- SiBr3I adsorbed on Si/Ti-terminated C54-TiSi2(131) (axes a < b < c): RPBE//rev-vdW-DF2 (remark: the same calculation in rev-vdW-DF2 missed its lab check; an adsorbate has partly split; some starts fell apart, so it may be short-lived) binding energy to the surface (negative if bound) -1.03 eV, formation energy relative to HBr(g), SiH<sub>4</sub>(g), HI(g) and H<sub>2</sub>(g) -3.58 eV
- the aqueous cleavage of the Si-Si bond of SiF3-SiF3 (a cluster model of silicon) by OH⁻, 3 further explicit waters, etchant at 1 mol/L, associative path: LC-ωPBE-D3(BJ)/SMD//B3LYP-D4 (remark: this method missed its lab check; the vibrations don't confirm a saddle) free energy of the Si–O bond-forming transition state TS3 relative to the isolated reactants at 25 °C -52.9 kJ mol⁻¹
- isolated Fe adatom at the A-type step (square microfacet) of Cu(111): transition-state theory on PBEsol with r²SCAN+rVV10's prefactor (remark: the same calculation in r2SCAN+rVV10 missed its lab check on barriers) hopping rate per path for step descent at 25 °C 0.38 s⁻¹, hopping rate per path for step descent at 100 °C 150 s⁻¹, hopping rate per path for step descent at 250 °C 130000 s⁻¹, hopping rate per path for step descent at 400 °C 5.5e+06 s⁻¹
- formation of Co(CO)<sub>3</sub>* and CO* from Co(CO)<sub>4</sub>* on the Co/Si-terminated (100) facet of CoSi already carrying 13.7 Si adatoms per nm², 1.17 nm² surface supercell: harmonic transition-state theory on RPBE//rev-vdW-DF2 (remark: the saddle has no imaginary mode on a rigid slab; the surface itself rearranges; may be too fast, as any rise to the separated fragments isn't counted) base-10 logarithm of the reactive sticking coefficient at 300 °C -2.5
- non-crystalline In–Ga–Zn oxide with [In]:[Ga]:[Zn] = 2:3:1, In atom (bonded to 6 O; 3.74 Å from the defect) at an O vacancy (charge +2; the missing O was bonded to 2 In and 2 Ga; nearest metals Ga at 2.4 Å, In at 2.5 Å, Ga at 2.6 Å, In at 2.9 Å and In at 3.6 Å): HSE06 on r²SCAN geometries (remark: such values missed their lab check, which had only other elements; a learned potential made the glass; the sign means little, as η is near 1) C_Q(¹¹⁵In) 308 MHz
- Ge diffusion along the Ir(111)/Ti-terminated TiN(111) coincidence interface, 16:13 coincidence cell, rotation angle 13.9°, TiN strained by 0.8% and 0.8%: RPBE (remark: the same calculation in r2SCAN missed its lab check; an idealized interface; metastable, as the host can rebuild around the defect) segregation energy relative to the most stable site in bulk Ir (negative = favourable) -0.24 eV
- Si_ad on free-standing ML phosphorene: dielectric-dependent range-separated hybrid r²SCAN (remark: such values missed their lab check) (+/0) defect level above the top of the valence band 0.43 eV, (+/0) defect level below the bottom of the conduction band 1.72 eV, charge-state transition energy E(+1/0) on the absolute vacuum scale -5.32 eV
- hydroxylated h-La<sub>2</sub>O<sub>3</sub>(0001) with 10.0 OH nm⁻², Br atom (bonded to 2 La of the surface; accepting 2 H bonds from O) of reacted HBr (split into Br (on La) and H (on O)), surface coverage 0.83 nm⁻²: PBEsol ΔSCF on r²SCAN+rVV10 geometries (remark: its lab check passed, but had no case like this; one of several forms of this termination; the surface is metastable, as it has a lower form; other products may be lower; a little less sure, as it converged slowly) E<sub>B</sub>(Br 3d5/2) (adsorbate-free surface E<sub>vac</sub> = 0, calibrated to one experimental line) 72.23 eV
- TiTaN<sub>2</sub> (space group I4<sub>1</sub>/amd), interstitial chromium diffusion, ordered alloy: PBEsol on r²SCAN geometries (remark: not checked against measurements) diffusion barrier along [100] 0.61 eV, 3D migration barrier 0.61 eV, solution energy at the highest saddle point, relative to bulk Cr 7.12 eV
- 4H-SiC, Mg<sub>Si</sub>–Ti<sub>Si</sub> complex, 4H polytype, charge 0, spin 1, on the quasi-cubic site of Si and the quasi-cubic site of Si, about C1 symmetry, nucleus: Ti with 4 C at 1.91 to 2.03 Å, part of the defect, 4.98 Å from the atom with the most spin: HSE06 (remark: the ground state is unsure) ∫(ρ↑ − ρ↓) dV over the atom's Voronoi cell 0.032 electrons, N<sub>d</sub>↑ − N<sub>d</sub>↓ in the atom's PAW sphere 0.033 electrons
- gaseous SbFBr2, name: dibromofluoroantimony: G0W0@ωB97X-D3(BJ)//ωB97X-D3(BJ) (remark: not checked against measurements) ionisation energy of occupied level 2, counted from the highest, degenerate levels grouped 10.9 eV, ionisation energy of occupied level 3, counted from the highest, degenerate levels grouped 11.1 eV, ionisation energy of occupied level 4, counted from the highest, degenerate levels grouped 11.5 eV, ionisation energy of occupied level 5, counted from the highest, degenerate levels grouped 12.1 eV, ionisation energy of occupied level 6, counted from the highest, degenerate levels grouped 12.9 eV, ionisation energy of occupied level 7, counted from the highest, degenerate levels grouped 15.1 eV
- Al(dmap)I2 adsorbed on Al/Cu-terminated θ-CuAl2(101), dmap: 1-dimethylamino-2-propoxide: detailed balance with unit sticking on rev-vdW-DF2 (remark: this method missed its lab check on binding energies; some starts fell apart, so it may be short-lived) log10 of the desorption rate constant in s⁻¹ at 200 °C 3.1, log10 of the desorption rate constant in s⁻¹ at 300 °C 5.8, log10 of the desorption rate constant in s⁻¹ at 400 °C 7.6